Compound, Case, Theory, Result
GeSbTe3, "P substituting for Sb in a sheet, 1 in 8", DFT (r2SCAN), density of states N(E) averaged over approximately EF ± 0.4 eV 0.462 states/eV per atom
As2GaK2Na, "(010) film, about 7 Å thick", TASK, ionisation energy 1.70 eV